First-principles data

Q: What does r²SCAN give for BaGe3 (space group P6_3/mmc)?
A: The mean imaginary dielectric constant ε₂ due to interband transitions at wavelengths of 800 to 2500 nm is 8.9.